DFT results

[PET-MAD-S 1.6 (machine-learned potential)] hexagonal ScN in P63mc, no. 186, in the unit cell of InN: shear modulus (VRH average) = 48.16 GPa, Young's modulus E in the Hill approximation = 124.2 GPa, C11 = 173.9 GPa, C12 = 77.15 GPa, C13 = 68.53 GPa, C33 = 124.4 GPa